DFT results

Calculations on an O vacancy decorated with 2 H atoms in the interfacial region of amorphous HfO2 on monolayer WS2 (in the amorphous HfO2, 1.1 Å away from interface 1) with HSE06+D3(BJ) (remark: one site in one model; not checked against measurements) yield an energy required to remove 2 H as free atoms, with the charge staying at +1 of 4.39 eV.
With HSE06, we obtain for a Si vacancy with added 2 H near the interface of nitrided SiO2 on 4H-SiC(11-20) (2.2 Å deep in the 4H-SiC, measured from interface 1) (remark: one site in one model; the defect moves or rebonds away from this site; includes a wider rearrangement of the stack; a broken-symmetry spin state; not checked against measurements) an energy required to remove 2 H as free atoms, with the charge staying at 0 of 7.68 eV.
Calculations on the V_O + 2H defect close to the β-Ga2O3(-201)/amorphous SiO2 interface (at a depth of 1.0 Å inside the β-Ga2O3, measured from interface 1) with r2SCAN (remark: one site in one model; the passivant doesn't stay bonded at the defect; its depth differs with its charge; not checked against measurements) yield an energy required to remove 2 H as free atoms, with the charge staying at +2 of 7.14 eV and a binding energy (positive if bound) relative to 2 free H atoms (Fermi level at mid-gap of β-Ga2O3) of 7.14 eV.
With HSE06, we obtain for a (V_O + 2H) defect near the interface of GeO2 with the Ge(001) substrate (in the amorphous GeO2, 0.4 Å away from interface 1) (remark: one site in one model; not checked against measurements) an energy required to remove 2 H as free atoms, with the charge staying at +2 of 5.72 eV, an energy required to remove 2 H as free atoms, with the charge staying at +1 of 5.10 eV, an energy required to remove 2 H as free atoms, with the charge staying at 0 of 5.23 eV, a binding energy of 2 H atoms with respect to free atoms, positive for bound, Fermi level at the Ge valence-band edge of 5.23 eV, a binding energy of 2 H atoms with respect to free atoms, positive for bound, Fermi level at the middle of the Ge band gap of 5.23 eV and an E_bind (positive = bound) referenced to 2 H atoms in vacuum, EF = EC of Ge of 5.23 eV.